Compound, Symmetry, Method, Result
MnPdPt, No. 123, r²SCAN, total magnetic moment per atom 0.0 μ_B/atom
Ti3Ge, Fm-3m, r²SCAN, formation energy per atom -0.3 eV per atom